Computed values

crystal & space group & case & method & remark & photon energy of vertical emission on hole capture at charge -1, if radiative [eV] & Franck-Condon photoionization energy for hole release from charge 0 [eV] \\
\hline
monoclinic HfO2 & P21/c & Ru on Hf's site, net spin 2 μB at charge 0 and 1 μB at charge -1 & HISS & the host also self-traps holes; such values missed their lab check & 2.21 & 4.06 \\